| compound | case | theory | remark | summed IAO partial charge of the outer waters [e] |
|---|---|---|---|---|
| [La(C<sub>5</sub>H<sub>7</sub>O<sub>2</sub>)(OH)(H<sub>2</sub>O)<sub>5</sub>]⁺ cation in water | dodecahedral, singlet, ligand bound by 2 carbonyl O; ligand, in any protonation state: acetylacetonate | ωB97M-V/SMD//B3LYP-D4 with 12 explicit outer waters | - | 0.01 |
| [Ti(C<sub>4</sub>H<sub>4</sub>O<sub>6</sub>)(H<sub>2</sub>O)<sub>4</sub>]⁺ cation in water | octahedral, doublet, ligand bound by 1 alcohol O and 1 carboxyl O, protonated at alcohol O and carboxyl O; ligand, in any protonation state: L-tartrate | ωB97M-V/SMD//B3LYP-D4 with 12 explicit outer waters | - | 0.34 |
| [Hf(C<sub>2</sub>O<sub>4</sub>)<sub>2</sub>(OH)(H<sub>2</sub>O)<sub>2</sub>]- (solvent: water) | pentagonal bipyramidal, singlet, ligand bound by 4 carboxyl O; ligand, in any protonation state: oxalate | ωB97M-V/SMD//B3LYP-D4 with 12 explicit outer waters | - | -0.03 |
| [Pb(C<sub>3</sub>H<sub>4</sub>N<sub>2</sub>)<sub>2</sub>(H<sub>2</sub>O)<sub>4</sub>]²⁺(aq) | pentagonal pyramidal, singlet, ligand bound by 2 ring N, protonated at ring N ×2; ligand, in any protonation state: pyrazole | ωB97M-V/SMD//B3LYP-D4 with 12 explicit outer waters | - | 0.45 |
| [Ce(C<sub>5</sub>H<sub>8</sub>NO<sub>2</sub>)(H<sub>2</sub>O)<sub>7</sub>]²⁺(aq) | tricapped trigonal prismatic, doublet, ligand bound by 1 amine N and 1 carboxyl O; ligand, in any protonation state: L-prolinate | ωB97M-V/SMD//B3LYP-D4 with 12 explicit outer waters | - | 0.45 |
| [Ce(HO<sub>2</sub>)(O<sub>2</sub>)(H<sub>2</sub>O)<sub>5</sub>]⁺ cation in water | roughly capped square antiprismatic, singlet, ligand bound by 3 O and 1 OH, protonated at coordinated O; ligand, in any protonation state: peroxide | ωB97M-V/SMD//B3LYP-D4 with 12 explicit outer waters | - | 0.32 |
| [Cu(C<sub>5</sub>H<sub>10</sub>NO<sub>2</sub>S)(H<sub>2</sub>O)<sub>2</sub>](aq) | tetrahedral, singlet, ligand bound by 1 amine N and 1 thioether S; ligand, in any protonation state: L-methioninate | ωB97M-V/SMD//B3LYP-D4 with 12 explicit outer waters | - | -0.11 |
| [In(C<sub>3</sub>H<sub>4</sub>N<sub>2</sub>)<sub>2</sub>(OH)(H<sub>2</sub>O)<sub>3</sub>]²⁺(aq) | octahedral, singlet, ligand bound by 2 ring N, protonated at ring N ×2; ligand, in any protonation state: imidazole | ωB97M-V/SMD//B3LYP-D4 with 12 explicit outer waters | a structure keeps a stray imaginary mode | 0.43 |